DFT-PBEsol predicts that BaSnO3 (Imma) (on the lattice of SrSnO3) has a mean distance to the nearest neighbour of 2.187 Å and a mean distance from the Ba site to its 5 nearest neighbours of 2.841 Å.

DFT (LDA) gives a sheet of MoSSe an ionization energy of 5.7 eV.

Experimentally, Mg2Si (Fm-3m) has a density of 2 g/cm³ (antifluorite) and a = 6.351 Å (β, cubic, precipitate phase in Al-Mg-Si alloys). DFT-r2SCAN gives cubic Mg2Si a density of 2.011 g/cm³, a mean distance to the nearest neighbour of 2.740 Å, a lattice constant a of 6.328 Å and a mean distance from the Si site to its 8 nearest neighbours of 2.740 Å.

DFT-PBEsol gives CHfNTi (R3m) (shear strain of +2.25% between the [1-100] and [0001] directions) a density of states within about 0.2 eV of the Fermi level of 0.295 states/eV per atom, a mean Fermi velocity of 6.691 10⁵ m/s, an energy relative to the unstrained cell of 3.584 meV/atom and a shear stress of 4.720 GPa.

Experimentally, O3V2 (R-3c) has a = 4.954, c = 14.008 Å (karelianite) and a density of 4.87 g/cm³ (corundum, given as specific gravity). DFT-PBE predicts that corundum-type O3V2 has a lattice constant a of 4.859 Å, a lattice constant c of 14.33 Å, a density of 5.095 g/cm³ and a mean distance to the nearest neighbour of 1.972 Å.

DFT-PBEsol predicts that TaZr2CGe2 (P3m1) has an energy of formation of 0.1 eV/atom.

DFT-PBE predicts that CdMnTe2 (R3m) (ferromagnetic (0001) sheets with alternating magnetization) has a net moment of 0.0 μB/atom.

DFT-PBE gives CuH3Zn (Pm-3m) (external pressure of 3 GPa) a density of states at the Fermi level of 0.220 states/eV per atom.

MACE-MPA-0 (machine-learned potential) predicts that ordered Na0.5Li0.5TaO3 (Pmm2) has a shear modulus (Hill average) of 70.29 GPa, a Young's modulus (Hill average) of 181.5 GPa, a Poisson's ratio (Hill average) of 0.291, a longitudinal speed of sound in a polycrystal of 6.127 km/s, a transverse speed of sound in a polycrystal of 3.326 km/s and an elastic Debye temperature of 472.9 K.

PW91 predicts that AgCo2Cu (P3m1) (remark: doubtful) has a spin polarisation near the Fermi level of -47.23 %.

GW (G₀W₀@PBE) predicts that Mg4SSeTe2 (Pm) (at 1.5 GPa) has a calculated smallest direct gap of 3.169 eV.

MACE-MPA-0 (machine-learned potential) gives PtPd2NiSi4 (Pm) (+0.75% biaxial strain in the (001) plane) a volume of 14 Å³/atom.

DFT (LDA) gives a free-standing 2D crystal of BiSbSe3 an energy of formation of -0.3 eV/atom.

DFT-PBEsol predicts that SSe2Sn6Te3 (C2/m) ((001) in-plane biaxial strain of -1%) has a lattice constant a of 7.388 Å, a lattice constant b of 12.80 Å, a lattice constant c of 7.486 Å, a density of 6.385 g/cm³, a mean distance to the nearest neighbour of 2.965 Å and a shortest distance from Se to its first shell of neighbours of 2.968 Å.

PBE+D2 gives Ca2H2ClBr (P4mm) a calculated band gap of 4.0 eV.

DFT-PBE predicts that Na2LiAlH6 (Fm-3m) has a mean electron mass of 0.54 m_e.